First-principles data

Crystal & Space group & Functional & Result \\
\hline
La2NiZn5 & Amm2, #38 & PBE & net spin moment 0.0 Bohr magnetons per atom \\
BaIrF6 & R-3, #148 & r2SCAN & calculated smallest direct band-gap energy E_g,dir 0.63 eV \\
Ba(ClO3)2 & Fdd2, #43 & r2SCAN & mean atomic volume 17 Å^3/atom \\
Na10Hg2O7 & Fmm2, #42 & r2SCAN & mass density 3.98 g/cm³; decomposition energy (negative if stable) 99 meV atom⁻¹; cohesive energy 2.84 eV atom⁻¹ \\